Computed values

one CO molecule on free-standing graphene with a six-atom hole (one ring) whose 6 rim atoms are replaced by O (at the transition state for passing through) was studied in r2SCAN+rVV10, where its O-C bond length in the molecule equals 1.133 Å, its widening of the opening (mean in-plane move of the nearest atoms away from the guest) equals 0.01 Å, its largest displacement of an atom of the sheet equals 0.01 Å, its deformation energy of the sheet equals 0.00 eV and its net spin moment equals 0.00 μB.